{"formula": "As6Au5Bi3ReSb3(10-11) surface", "sg": "No. 147", "xc": "the study of adsorption in HSE06+D4 (starting from r2SCAN's structures)", "remark": "on one of two sides that nearly tie", "HCOO adsorption energy (HSE06+D4) [eV]": -1.21, "E_ads(COOH) − E_ads(HCOO) (HSE06+D4) [eV]": 0.44}